DFT results

tetragonal bismuth zinc manganese oxide Bi2ZnMnO6 (No. 99) by r²SCAN+U => first-neighbor distance r(Mn–O) 1.77 angstrom, first-neighbor distance r(Zn–O) 1.88 angstrom, first-neighbor distance r(Bi–O) 2.32 angstrom